Computed values

crystal; case; method; remark; result
interstitial H in amorphous InGaZnO4 (cooled at 3 K/ps); 168-atom sample no. 6; DD-PBE0; "a learned potential made the glass; the activation energy is too high, to judge by measurements"; effective long-range hopping barrier with the deepest site as energy zero, charge +1 1.66 eV
oxygen vacancy in amorphous indium–gallium–zinc oxide (In:Ga:Zn atomic ratio 1:3:2); structure 7, 168 atoms per cell; r2SCAN meta-GGA; "a learned potential made the glass; not checked against measurements"; effective long-range hopping barrier with the deepest site as energy zero, charge +2 1.26 eV
interstitial hydrogen in amorphous indium gallium oxide (In:Ga = 2:1); structure 8, 180 atoms per cell; DD-PBE0; "a learned potential made the glass; the activation energy is too high, to judge by measurements"; effective long-range hopping barrier with the deepest site as energy zero, charge +1 1.47 eV
interstitial H in amorphous In-Zn oxide (In:Zn = 1:5); 150-atom sample no. 6; HISS; "a learned potential made the glass; the activation energy is too high, to judge by measurements"; effective long-range hopping barrier with the deepest site as energy zero, charge +1 1.07 eV
an O vacancy in amorphous In-Ga-Zn oxide (In:Ga:Zn = 3:2:1); 174-atom sample no. 8; DD-PBE0; "a learned potential made the glass; not checked against measurements"; effective long-range hopping barrier with the deepest site as energy zero, charge +2 1.40 eV
oxygen vacancy in amorphous indium–gallium–zinc oxide (In:Ga:Zn atomic ratio 2:1:1); structure 7, 171 atoms per cell; HSE06 hybrid DFT; "a learned potential made the glass; not checked against measurements; corrected for the glass's own relaxation"; effective long-range hopping barrier with the deepest site as energy zero, charge +2 1.26 eV
interstitial hydrogen in amorphous indium gallium zinc oxide (In:Ga:Zn = 3:1:2); structure 6, 168 atoms per cell; r2SCAN meta-GGA; "a learned potential made the glass; the activation energy is too high, to judge by measurements; the highest saddle's energy is only estimated; corrected for the glass's own relaxation"; effective long-range hopping barrier with the deepest site as energy zero, charge +1 1.11 eV
interstitial H in amorphous Ga-Zn oxide (Ga:Zn = 1:5); 150-atom sample no. 2; DD-PBE0; "a learned potential made the glass; the activation energy is too high, to judge by measurements"; effective long-range hopping barrier with the deepest site as energy zero, charge +1 1.39 eV
oxygen vacancy in amorphous indium–gallium–zinc oxide (In:Ga:Zn atomic ratio 5:1:3); structure 6, 168 atoms per cell; HISS; "a learned potential made the glass; not checked against measurements"; effective long-range hopping barrier with the deepest site as energy zero, charge +2 1.57 eV
an O vacancy in amorphous In-Zn oxide (In:Zn = 1:1); 162-atom sample no. 3; r2SCAN meta-GGA; "a learned potential made the glass; not checked against measurements"; effective long-range hopping barrier with the deepest site as energy zero, charge +2 0.79 eV
an O vacancy in amorphous In-Ga-Zn oxide (In:Ga:Zn = 2:1:3); 162-atom sample no. 1; HSE06 hybrid DFT; "a learned potential made the glass; not checked against measurements; corrected for the glass's own relaxation"; effective long-range hopping barrier with the deepest site as energy zero, charge +2 1.73 eV
interstitial hydrogen in amorphous indium gallium zinc oxide (In:Ga:Zn = 1:4:1); structure 3, 174 atoms per cell; HSE06 hybrid DFT; "a learned potential made the glass; the activation energy is too high, to judge by measurements"; effective long-range hopping barrier with the deepest site as energy zero, charge +1 1.35 eV